optB88-vdW run on TiSiC2 in P63mc (remark: doubtful: it includes the strain energy of another functional's geometry) finished: E_form = -0.2 eV atom⁻¹
optB88-vdW run on hexagonal NbScSe4 in No. 187 finished: E_form = -1.0 eV atom⁻¹
r²SCAN run on monoclinic GeNiPdSi in No. 6 finished: E_form = -0.4 eV atom⁻¹
WC run on K2TaNbO6 in Fm-3m finished: E_form = -2.8 eV atom⁻¹